Calculated properties

1. Sr2SnO4 (P42/ncm): r2SCAN+rVV10 formation energy -2.7 eV atom⁻¹
2. CaMg2Rh (#63): GGA-PBEsol density of states N(E) averaged over approximately EF ± 0.4 eV 0.476 states/eV per atom
3. BeZnS2 (I-42d), (110) surface, 5.4 Å film: MS0 electron affinity (EA) 3.4 eV
4. CaNRh (#131), Ir at the Rh position (Ir_Rh), 1 in 8: GGA-PBEsol density of states N(E) averaged over approximately EF ± 0.4 eV 0.412 states/eV per atom
5. Ge2HfN8Si3 (#166), neutral Si antisite on the Ge site (Si_Ge), 28-atom cell: HSE mean outward displacement of first-shell atoms from the defect site -0.079 Å, maximum host-atom displacement 0.084 Å
6. As2SbSn4 (#121), (101) surface, 15.7 Å film: HSE E_vac − EF 4.3 eV
7. CoSc3Zn2 (#123): HSE (remark: doubtful: it includes the strain energy of another functional's geometry) formation energy -0.4 eV atom⁻¹
8. HfS2Se2Ta (#156), neutral Se antisite on the S site (Se_S) (next to 3 Ta), 24-atom cell, from the pure elements: mBEEF (remark: doubtful: it includes the strain energy of another functional's geometry) formation energy E_f 0.4 eV
9. HfTi4N5 (Immm): PET-OMat-S (machine-learned potential) bulk modulus K 262 GPa
10. CaCu4Ni2 (#139), (101) surface, 7.6 Å film: HISS E_vac − EF 4.3 eV
11. Ge7Si3Sn2 (#8), Al at the Sn position (Al_Sn) (next to 3 Ge and 1 Si), 1 in 6: HSE substitution energy E_sub -0.1 eV
12. Au2Zn2In (I4/mmm): r²SCAN theoretical band gap 0.0 eV
13. Al6NbTi5 (#71), (001) surface, 11.9 Å film: HSE E_vac − EF 4.1 eV
14. Hf3Zn3N (Fd-3m), Sr substituting for Hf, 1 in 12: HISS (remark: doubtful: the average over energy may be far from the value at the Fermi level itself, and can even change the other way) density of states N(E) averaged over approximately EF ± 0.4 eV 0.432 states/eV per atom
15. Ba2NiOsO6 (Fm-3m), N substituting for O, 1 in 24: GGA-PBEsol density of states N(E) averaged over approximately EF ± 0.4 eV 0.475 states/eV per atom, spin polarization ratio near the Fermi energy 26.11 %, net magnetic moment of the simulation cell (spin only) 13.78 μB, maximum site-projected spin moment 1.590 μB
16. Ca2Mg3Y (#123), Cd at the Mg position (Cd_Mg) (14-fold site), 1 in 12: GGA-PBEsol substitution energy E_sub -0.6 eV
17. Pd4Se (#114): r²SCAN volume 16 Å3/atom
18. Cr3V (#63): r²SCAN formation energy 0.1 eV atom⁻¹
19. AgAl2Ti (#123), neutral Ti antisite on the Al site (Ti_Al), 32-atom cell: r²SCAN mean outward displacement of first-shell atoms from the defect site 0.006 Å, maximum host-atom displacement 0.082 Å
20. Cl6HoNa3 (#14), (010) surface, 7.2 Å film: HLE17 maximum site-projected spin moment 3.648 μB
21. GeNi3Se4 (#121): MACE-MPA-0 (machine-learned potential) C44 29.85 GPa, VRH Poisson's ratio 0.395, longitudinal acoustic velocity (polycrystalline average) 4.051 km s⁻¹, polycrystalline shear wave velocity 1.688 km s⁻¹, θD^el 210.2 K
22. Ag2Au3Sn (#5): TPSS formation energy -0.1 eV atom⁻¹
23. Co4Fe5Ni (#83), neutral Fe vacancy (V_Fe) (next to 8 Co), 30-atom cell: GGA-PBEsol density of states N(E) averaged over approximately EF ± 0.4 eV 0.868 states/eV per atom, spin polarization ratio near the Fermi energy -60.47 %, net magnetic moment of the simulation cell (spin only) 60.28 μB, maximum site-projected spin moment 2.697 μB
24. NaLiPo (P4/nmm), neutral Po vacancy, 24-atom cell: HISS theoretical max. energy gap near EF 0.820 eV, theoretical energy gap between occupied and unoccupied states 0.530 eV